{"formula": "3C-SiC", "case": "Pt-on-Si substitution (Pt_Si)", "xc": "DD-RSH-CAM", "remark": "spin-orbit coupling matters here, and is left out; less sure for a partly filled d or f shell", "(+2/+1) level relative to the valence band maximum [eV]": 0.87, "(+2/+1) level's depth below the conduction band minimum [eV]": 1.58, "(+1/0) level relative to the valence band maximum [eV]": 1.36, "(+1/0) level's depth below the conduction band minimum [eV]": 1.08, "(0/−1) level relative to the valence band maximum [eV]": 1.85, "(0/−1) level's depth below the conduction band minimum [eV]": 0.59}
{"formula": "Ti_W defect in a free-standing 2H-WS2 monolayer", "xc": "HSE06", "remark": "such values missed their lab check", "(0/−1) level relative to the valence band maximum [eV]": 0.87, "(0/−1) level's depth below the conduction band minimum [eV]": 1.50, "CTL (0/-1) w.r.t. vacuum [eV]": -5.25, "(−1/−2) level relative to the valence band maximum [eV]": 1.92, "(−1/−2) level's depth below the conduction band minimum [eV]": 0.44, "CTL (-1/-2) w.r.t. vacuum [eV]": -4.19}
{"formula": "monoclinic HfO2", "case": "C-on-O substitution (C_O), 4-fold Hf-coordinated O site, mean distance 2.20 Å, total magnetic moment 0 μB for q = 0 and 1 μB for q = -1", "xc": "HISS", "remark": "one charge is never the lowest (negative U); this method missed its lab check", "(0/−1) level relative to the valence band maximum [eV]": 3.40, "(0/−1) level's depth below the conduction band minimum [eV]": 3.18}
{"formula": "monoclinic IGZO", "sg": "P2/m, monoclinic", "case": "technetium replacing gallium, cation-ordered structure, total magnetic moment 3 μB for q = +1 and 4 μB for q = 0", "xc": "r²SCAN", "remark": "one charge would lose its carrier to a band; this method missed its lab check", "(+1/0) level relative to the valence band maximum [eV]": 1.92, "(+1/0) level's depth below the conduction band minimum [eV]": -0.13}
{"formula": "substitutional defect Ru_Pt in an unsupported 1T-PtS2 sheet one monolayer thick", "xc": "r²SCAN+rVV10 + SOC", "remark": "such values missed their lab check", "(−1/−2) level relative to the valence band maximum [eV]": 2.61, "(−1/−2) level's depth below the conduction band minimum [eV]": -0.60, "CTL (-1/-2) w.r.t. vacuum [eV]": -3.99}
{"formula": "Co on W's site beside a vacancy of Se in free-standing monolayer 2H-WSe2", "xc": "rev-vdW-DF2", "remark": "such values missed their lab check", "(−1/−2) level relative to the valence band maximum [eV]": 1.88, "(−1/−2) level's depth below the conduction band minimum [eV]": -0.28, "CTL (-1/-2) w.r.t. vacuum [eV]": -3.43}
{"formula": "C", "sg": "Fd-3m", "case": "vacancy of C next to a vacancy of C, in its lowest form at each charge", "xc": "DD-r²SCAN", "remark": "the spin is unsure", "(−1/−2) level relative to the valence band maximum [eV]": 3.23, "pressure coefficient of the energy separation from the VBM up to the (-1/-2) level [meV/GPa]": -1, "d[EC − ε(-1/-2)]/dP [meV/GPa]": 6}
{"formula": "In3AlAs4", "sg": "P-43m", "case": "interstitial Ta atom (Ta_i), alloy with ordered site occupancies", "xc": "r²SCAN+rVV10 with HSE06 band edges", "remark": "a lower state may be missing; spin-orbit coupling matters here, and is left out; less sure for a partly filled d or f shell; a charge may not be stable; an unsure finite-size correction", "(+5/+4) level relative to the valence band maximum [eV]": 0.08, "(+5/+4) level's depth below the conduction band minimum [eV]": 0.96}
{"formula": "in-layer Ga interstitial in free-standing GaS monolayer", "xc": "HSE06", "remark": "the same atoms are lower as another defect; such values missed their lab check", "(+1/0) level relative to the valence band maximum [eV]": 1.72, "(+1/0) level's depth below the conduction band minimum [eV]": 1.52, "CTL (+1/0) w.r.t. vacuum [eV]": -5.05, "(0/−1) level relative to the valence band maximum [eV]": 2.30, "(0/−1) level's depth below the conduction band minimum [eV]": 0.94, "CTL (0/-1) w.r.t. vacuum [eV]": -4.48}
{"formula": "zinc-blende AlAs", "sg": "F-43m", "case": "O on As's site next to interstitial H, in its lowest form at each charge", "xc": "HSE06", "remark": "not checked against measurements", "(+2/0) level relative to the valence band maximum [eV]": 0.21, "pressure coefficient of the energy separation from the VBM up to the (+2/0) level [meV/GPa]": -80, "d[EC − ε(+2/0)]/dP [meV/GPa]": 59}
{"formula": "single Ru atom inserted into an amorphous SiN:H network with 20 at.% H", "case": "most stable site in each amorphous cell, cell-averaged", "xc": "PBEsol on r²SCAN geometries", "remark": "not checked against measurements; the glass is a bond-switching model; this method may prefer other sites", "(0/−1) level relative to the valence band maximum [eV]": 2.36}
{"formula": "Ru_i in amorphous HfAl2O5", "case": "most stable site in each amorphous cell, cell-averaged", "xc": "DD-PBE0 on r²SCAN geometries", "remark": "not checked against measurements; a learned potential made the glass", "(+4/+3) level relative to the valence band maximum [eV]": 1.94, "(+3/+2) level relative to the valence band maximum [eV]": 2.73, "(+2/0) level relative to the valence band maximum [eV]": 4.50, "(0/−1) level relative to the valence band maximum [eV]": 5.04}